Computed values

1. Zr3RuFe2 (P4/mmm), (101) surface, 12.0 Å film: HISS total magnetic moment per atom 0.53 μB/atom
2. triclinic Mn2FePtNi4 (P-1, #2): DFT-HSE06 total magnetic moment per atom 1.75 μB/atom
3. rhombohedral NiCu3(11-20) surface (R-3m, #166), 5.0 Å thick film: DFT-PBEsol total magnetic moment per atom 0.08 μB/atom
4. tetragonal CoNi4 (I4/m, #87): r2SCAN+SOC total magnetic moment per atom 0.94 μB/atom